Calculated properties

formula  symmetry  method  cell volume per atom [A^3/atom]
tetragonal V₂Ir₉Cu  P4/mmm  r2SCAN  13.8